First-principles data

crystal	space group	system	functional	workfunction [eV]
CoFe₂	P3̄m1	(101̄1) surface	r2SCAN	4.13
CdOsHf₂	P4/nmm	(001) surface	r2SCAN	3.47
Sc₃KO₄	R3̄m	(0001) surface	r2SCAN	2.87
Cu₂Ag₂Te₃I₂	P3̄m1	(0001) surface	r2SCAN+rVV10	4.69
Nb4CoGa	P4/mcc	(112) surface, no spin	r2SCAN	4.20
Nb₁₀Ge₇	P3̄1m	(112̄2) surface	r2SCAN	4.25
Ir₃RhSi₂	P4̄m2	(113) surface	r2SCAN	5.12
Ba2NiGe2	C2/m	(20-1) surface, no spin	r2SCAN	1.65
bismuth monoselenide (BiSe)	P3̄m1	(0001) surface	r2SCAN+D4	4.92
Pt₂Pd₅Fe₂	C2/m	(201) surface	r2SCAN	5.03
Ir6Pt2B8IBr2	P-1	(001) surface	r2SCAN	5.59
GaBe₂Th₃Si₄	P3̄m1	(0001) surface	r2SCAN	4.60
NiLa₂N	Cmcm	(101) surface, no spin	r2SCAN	2.37
AlGaMo	I4₁/amd	(112) surface	r2SCAN	4.48
Pt₃Sm₃Ca₂	P6₃/mcm	(112̄2) surface	r2SCAN	2.86
Ru₂SrSb₂	I4/mmm	(001) surface	r2SCAN	2.06